β-Si₃N₄(101̄0) (4.5 NH₂/nm², 4.5 NH/nm²) after uptake of 3.0 HF/nm², 1.32 nm² cell by r2SCAN+rVV10 -> surface-modification-induced change in vacuum level relative to the electrostatic potential at the slab center 0.08 eV